| crystal | theory | calculated energy gap [eV] |
|---|---|---|
| CdI2-type SiS2 | PBE+D3(BJ) | 1.33 |